Calculated properties

Within r2SCAN, face-centered cubic Ru is found to have a density of states within about 0.4 eV of the Fermi level of 1.069 states/eV per atom.
Within PBEsol, trigonal GeSiCSn in P3m1 is found to have a density of states within about 0.4 eV of the Fermi level of 0.299 states/eV per atom.
monoclinic ordered Zr0.5Ti0.5Si2 in C2/m (-0.5% equibiaxial strain in (010)) was studied in LDA, where its density of states within about 0.4 eV of the Fermi level equals 0.315 states/eV per atom.
Within LDA, hexagonal Mo3ReS8 in P-6m2 is found to have a density of states within about 0.4 eV of the Fermi level of 0.268 states/eV per atom.